Computed values

According to GLLB-SC, hemusite (Cu6MoS8Sn) has a mean electron effective mass of 2.03 electron masses.